[DFT (LDA)] Hf₃Sr₂S₈ (C2/m): volume = 24.0 Å³/atom
[DFT-r2SCAN] ZnBeSe₂ (R3m), uniaxial [0001] strain of +3%: lattice constant a = 3.808 Å, lattice constant c = 19.41 Å, density = 4.748 g/cm³, mean distance to the nearest neighbour = 2.314 Å, shortest distance from Zn to its first shell of neighbours = 2.413 Å, longest distance from Zn to its first shell of neighbours = 2.480 Å
[PET-OMAD-S (machine-learned potential)] CuPt₅Zn₂ (I4/mmm): bulk modulus = 210 GPa
[PET-OMAD-S (machine-learned potential)] marcasite-type RuN₂ (remark: without LO-TO splitting): highest zone-center phonon = 986 cm-1